First-principles data

Crystal & Symmetry & System & Theory & Remark & Result \\
\hline
calcium dibromide (CaBr$_2$) & - & neutral Br vacancy in a sheet, cell size N$_{atoms}$ = 36 & r2SCAN meta-GGA & doubtful & electron affinity 2.87 eV \\
LaNdTe$_6$ & - & neutral Nd vacancy in a sheet, cell size N$_{atoms}$ = 32 & r2SCAN meta-GGA & - & density of states within about 0.4 eV of the Fermi level 0.552 states/eV per atom; spin polarisation near the Fermi level 14.44 %; net spin moment of the cell 9.089 μB; largest spin moment on one atom 3.204 μB \\
HfSn2GeO8 & P2/m & - & SevenNet-l3i5 (machine-learned potential) & - & shear modulus (Hill average) 92.20 GPa; Young's modulus (Hill average) 237.9 GPa; Poisson's ratio (Hill average) 0.290; longitudinal speed of sound in a polycrystal 6.605 km/s; transverse speed of sound in a polycrystal 3.591 km/s; elastic Debye temperature 522.0 K \\
ordered Cs$_{0.75}$Rb$_{0.25}$H & #221 & - & DFT (PBEsol) & - & hole mass (harmonic mean over directions) 0.600 m_e; shear modulus (Hill average) 7.74 GPa; Young's modulus (Hill average) 18.67 GPa; highest zone-centre vibration of the computed cell 523.7 cm⁻¹; energy of mixing from RbH and CsH in the Fm-3m structure 7.815 meV/atom \\